1. LiNbO3-type ZnSnO3 (#161), +2% axial strain in the [11-20] direction: GGA-PBEsol average transverse strain -0.650 %
2. ordered In0.625Ga0.375Te0.375Se0.625 (#8), -3% strain along [010], no Poisson relaxation: PBE+D3(BJ) mean nearest-neighbor separation 2.600 Å, shortest Te nearest-neighbour distance 2.648 Å, d_max from Te to its first coordination shell 2.807 Å
3. potassium lanthanum hafnium oxide (KLaHf2O6) (#123), at 3 GPa: PBEsol+D3(BJ)-ATM lowest zone-centre optic mode frequency (negative when imaginary) -42.40 cm^-1
4. WC-type NbN, -0.8% equibiaxial strain in (10-10): PET-OMat-S (machine-learned potential) (remark: without LO-TO splitting) top zone-centre optical mode 548 cm^-1
5. intermetallic Mn2FeNi (#10), -1.6% equibiaxial strain in (001): GGA-PBE (remark: doubtful) total magnetic moment per atom 0.5 Bohr magnetons per atom
6. In2PCl (#187): DFT-LDA calculated bandgap energy 0.6 eV
7. intermetallic LaZn2Pt3 (#65), +0.8% axial strain in the [010] direction: PET-OMat-S (machine-learned potential) strain-induced change in total energy 0.307 meV per atom, σ_uniaxial (tensile > 0) 0.682 GPa
8. CrTaO2S2 (#65), keeping the CrVO2S2 lattice: GGA-PBE mean nearest-neighbor separation 2.060 Å, average distance from the Ta site to its 2 nearest neighbors 1.966 Å
9. ScBiSe2Te (#160): GGA-PBE (remark: doubtful) electron effective mass 0.63 m0
10. MgInSe2I (P2/m): r2SCAN meta-GGA calculated bandgap energy 1.0 eV
11. vanadium molybdenum oxide (V3MoO6) (#146), +2.4% equibiaxial strain in (0001): SCAN calculated bandgap energy 0.0 eV
12. TaW (Cmmm), -3.6% biaxial strain in the (100) plane, other dimensions held: GGA-PBEsol density of states within about 0.2 eV of the Fermi energy 0.581 states/eV per atom, Fermi velocity averaged over the Fermi surface 7.767 10⁵ m/s, strain-induced change in total energy 87.46 meV per atom, mean in-plane stress (negative in compression) -25.74 GPa